| Compound | Symmetry | Functional | Result |
|---|---|---|---|
| AgMo2O6 | P4/mmm | r²SCAN | ρ 5.81 g/cm^3; ΔE vs. competing phases 82 meV per atom; cohesive energy 5.22 eV atom⁻¹; electronic density of states at the Fermi level N(EF) 0.17 per eV per atom |
| K2CdAu2(CN)6 | C2/m, No. 12 | r²SCAN | ρ 3.59 g/cm^3; ΔE vs. competing phases 278 meV per atom; cohesive energy 4.88 eV atom⁻¹ |
| Cs3Ag2SnAs3 | P-62m | r2SCAN+rVV10 | ρ 5.35 g/cm^3; ΔE vs. competing phases 67 meV per atom; cohesive energy 2.78 eV atom⁻¹ |
| NiBeSi (nickel beryllium silicide) | Pnma, No. 62 | r²SCAN | ρ 4.23 g/cm^3; cohesive energy 4.66 eV atom⁻¹; electronic density of states at the Fermi level N(EF) 0.236 per eV per atom |